r2SCAN+U gives rhombohedral Na$_3$NiCo$_3$O$_8$ (space group R$\bar{3}$m, #166) a band gap pressure coefficient of -6.2 meV/GPa, a computed bandgap volume deformation potential α$_V$ of 0.81 eV, a computed slope of the minimum direct gap vs. ln(V/V$_0$) of 0.94 eV and an inverse volume compressibility of 130 GPa.

r2SCAN gives CoRhIr (space group P3m1) an average volume of cobalt atoms by Bader partitioning of 10.4 Å3, an average volume of rhodium atoms by Bader partitioning of 13.9 Å3 and an average volume of iridium atoms by Bader partitioning of 15.0 Å3.

r2SCAN gives ThP2N4 (space group C2) an average volume of thorium atoms by Bader partitioning of 18.1 Å3, an average volume of phosphorus atoms by Bader partitioning of 6.4 Å3 and an average volume of nitrogen atoms by Bader partitioning of 13.7 Å3.

r2SCAN predicts that monoclinic Sc$_6$Sb$_2$TeSe$_3$ (space group C2/m, #12) has an imaginary part of the interband dielectric function at 0.5 eV of 31, an imaginary part of the interband dielectric function at 0.75 eV of 16, an imaginary part of the interband dielectric function at 1 eV of 14, an imaginary part of the interband dielectric function at 1.25 eV of 10, an imaginary part of the interband dielectric function at 1.5 eV of 9.3 and an imaginary part of the interband dielectric function at 2 eV of 7.3.

r2SCAN predicts that tetragonal Zr$_5$Ag (space group P4/mmm, #123) has a D(E$_F$) of 1.06 per eV per atom.

r2SCAN predicts that Mg3Rh3Ga2 (space group Immm) has a Rh 4d orbital occupancy per atom of 8.7, a centre of gravity of the occupied Rh 4d states with respect to the Fermi energy of -2.33 eV, a Ga 4s orbital occupancy per atom of 1.1, a centre of gravity of the occupied Ga 4s states with respect to the Fermi energy of -7.17 eV, a Ga 4p orbital occupancy per atom of 2.4 and a centre of gravity of the occupied Ga 4p states with respect to the Fermi energy of -4.08 eV.

r2SCAN gives tetragonal La$_2$Rh$_5$Zn$_2$Sn (space group P4/mbm, #127) a Re ε$_r$ at 633 nm wavelength of 2.8 and an imaginary part of the dielectric function at 633 nm of 19.

r2SCAN predicts that rhombohedral Na$_4$NiMn$_3$S$_8$ (space group R$\bar{3}$m, #166) has a mean net atomic charge of Na from Bader analysis of 0.85 e, a mean net atomic charge of Ni from Bader analysis of 0.89 e, a mean net atomic charge of Mn from Bader analysis of 1.37 e and a mean net atomic charge of S from Bader analysis of -1.05 e.

r2SCAN+rVV10 gives trigonal Ba$_3$SeS$_2$ (space group P$\bar{3}$m1, #164) a valence-band hole effective mass within the ab plane of 1.1 m₀ and a m$_h$* (∥ c) of 1.2 m₀.

HSE06 gives C13H9CdNO4 (space group C2/c, monoclinic) a computed band-gap energy of 4.62 eV.

r2SCAN+U gives rhombohedral PrUO$_4$ (space group R$\bar{3}$m, #166) an E$_f$ of -3.70 eV/atom.

r2SCAN predicts that orthorhombic Ti$_5$Ru$_6$Sb (space group Immm, #71) has a plasma frequency of 2.59 eV, a √⟨v_F²⟩ of 4.18 ×10⁵ m/s, a resistivity–mean free path product (ρλ) of 31.7 ×10⁻¹⁶ Ω m², a lowest free-carrier plasma energy of 2.31 eV, a maximum plasma frequency of 3.02 eV and a ρ × λ (best axis) of 24.6 ×10⁻¹⁶ Ω m².